{"compound": "Dy₃CeRb₄S₈", "space_group": "R3̄m, #166", "method": "r2SCAN+rVV10 shifted to the HSE06 gap", "refractive index at 589 nm (across c)": 2.08, "refractive index at 589 nm (along c)": 1.99}
{"compound": "CoAgRbCl₆", "space_group": "C2, #5", "method": "r2SCAN+U+rVV10 shifted to the HSE06 gap", "refractive index at 589 nm (at 23° from c)": 2.24, "refractive index at 589 nm (at 23° from a)": 2.97, "refractive index at 589 nm (along b)": 3.35}
{"compound": "IrAt3", "space_group": "C2/m", "method": "r2SCAN shifted to the HSE06 gap with spin–orbit coupling", "refractive index at 589 nm (at 35° from c)": 2.97, "refractive index at 589 nm (along b)": 3.15, "refractive index at 589 nm (at 18° from a)": 3.32}
{"compound": "V4O7F5", "space_group": "P1", "method": "r2SCAN+U shifted to the HSE06 gap", "refractive index at 589 nm (at 37° from b)": 2.15, "refractive index at 589 nm (at 29° from a)": 2.28, "refractive index at 589 nm (at 54° from c)": 2.41}
{"compound": "PtAcRbO₃", "space_group": "C2/m, #12", "method": "r2SCAN shifted to the HSE06 gap", "refractive index at 589 nm (at 4° from c)": 2.08, "refractive index at 589 nm (nearly perpendicular to the bc plane)": 2.20, "refractive index at 589 nm (along b)": 2.34}
{"compound": "Cs6ZnFeO5", "space_group": "Cm", "method": "r2SCAN+U+rVV10 shifted to the HSE06 gap", "refractive index at 589 nm (at 30° from a)": 1.97, "refractive index at 589 nm (along b)": 1.98, "refractive index at 589 nm (at 36° from c)": 1.99}
{"compound": "Tl₃At₂Br", "space_group": "Immm, #71", "method": "r2SCAN+rVV10 shifted to the HSE06 gap", "refractive index at 589 nm (along a)": 2.77, "refractive index at 589 nm (along b)": 2.81, "refractive index at 589 nm (along c)": 2.77}
{"compound": "C24H22Cu2I2N4", "space_group": "P-1", "method": "r2SCAN+rVV10 shifted to the HSE06 gap", "refractive index at 589 nm (nearly perpendicular to the bc plane)": 1.77, "refractive index at 589 nm (at 54° from b)": 1.92, "refractive index at 589 nm (at 31° from c)": 2.06}
{"compound": "ZrCu₂SeS₂", "space_group": "C2/m, #12", "method": "r2SCAN shifted to the HSE06 gap", "refractive index at 589 nm (along b)": 3.26, "refractive index at 589 nm (at 20° from a)": 3.26, "refractive index at 589 nm (at 28° from c)": 3.83}
{"compound": "C₁₃H₁₄FNO₆", "space_group": "P1̄, #2", "method": "r2SCAN+rVV10 shifted to the HSE06 gap", "refractive index at 589 nm (at 26° from a)": 1.59, "refractive index at 589 nm (at 42° from c)": 1.78, "refractive index at 589 nm (at 39° from b)": 1.81}
{"compound": "SnSb2Te4", "space_group": "R-3m", "method": "r2SCAN+rVV10 shifted to the HSE06 gap", "refractive index at 589 nm (across c)": 4.22, "refractive index at 589 nm (along c)": 4.50}
{"compound": "C₂₂H₂₀B₂F₈N₄", "space_group": "P1̄, #2", "method": "r2SCAN+rVV10 shifted to the HSE06 gap", "refractive index at 589 nm (at 41° from c)": 1.48, "refractive index at 589 nm (at 26° from b)": 1.86, "refractive index at 589 nm (at 41° from a)": 2.11}
{"compound": "OsRbCs₂O₄", "space_group": "C2, #5", "method": "r2SCAN shifted to the HSE06 gap", "refractive index at 589 nm (along b)": 1.83, "refractive index at 589 nm (at 16° from c)": 2.06, "refractive index at 589 nm (at 60° from a)": 2.09}
{"compound": "PdLi₈O₆", "space_group": "R3̄, #148", "method": "r2SCAN shifted to the HSE06 gap", "refractive index at 589 nm (across c)": 2.09, "refractive index at 589 nm (along c)": 2.14}
{"compound": "K2AgAcF8", "space_group": "P-1", "method": "r2SCAN shifted to the HSE06 gap", "refractive index at 589 nm (at 42° from b)": 1.45, "refractive index at 589 nm (at 36° from c)": 1.66, "refractive index at 589 nm (at 35° from a)": 1.70}
{"compound": "In₂MnCsBr₅", "space_group": "I4/mcm, #140", "method": "r2SCAN+U+rVV10 shifted to the HSE06 gap", "refractive index at 589 nm (across c)": 2.24, "refractive index at 589 nm (along c)": 2.17}